First-principles data

hydroxylated monoclinic ZrO2(-111), with 4.5 bridging OH per nm², surface Zr atom (bonded to 6 O, and to O of the adsorbate; 1.7 Å below the adsorbate-free surface's top heavy atom) beside intact adsorbed BuOH, coverage 0.75 per nm²; PBEsol ΔSCF on r2SCAN+rVV10 geometries (remark: its lab check passed, but had no case like this; its calibration, in a metal, may not carry over; a bond of the surface opens; less sure for a transition metal in a compound); Zr 3d5/2 core ionization energy (relative to the vacuum level of the surface with no adsorbate, calibrated using one experimental peak) 185.82 eV